DFT results

compound; symmetry; case; method; remark; result; observed
AlGa3BSb5; No. 44; -; r²SCAN; without LO-TO splitting; highest Γ-point phonon frequency 496 cm^-1; -
AgCoP; F-43m; -; rev-vdW-DF2; -; "density of electronic states g(E) within roughly 0.2 eV on either side of the Fermi level 0.873 states/eV per atom; mean magnitude of the group velocity on the Fermi surface 4.055 10⁵ m/s; DOS spin polarization near EF -13.44 %; max. atomic spin moment ms 0.644 μ_B"; -
CoPtGe2Si2; R-3m; on the lattice of CoNiGe2Si2; GGA-PBEsol; -; intrinsic resistivity at 300 K 13.7 micro-ohm cm; -
zinc-blende HgSe; F-43m; -3% biaxial strain in the (111) plane; r²SCAN; -; frequency of the lowest Γ-point optical mode (negative values denote imaginary frequencies) 121.9 cm^-1; -
3R-tungsten disulfide; No. 160; uniaxial strain ε = +1.2% along [1-100]; HSE06+D3(BJ); -; computed E_gap 1.51 eV; unstrained WS2 (3R, R3m): optical gap 2.07 eV
Zr2Br5Cl; No. 38; -; rVV10; -; atomic volume 30.1 Å³ per atom; -
Ga2CS; No. 122; with the lattice vectors of Al2CS; r²SCAN; without LO-TO splitting; highest Γ-point phonon frequency 735 cm^-1; -
Zn4Rh2GeSi; No. 187; -; MACE-MPA-0 (machine-learned potential); -; frequency of the lowest Γ-point optical mode (negative values denote imaginary frequencies) 74.26 cm^-1; -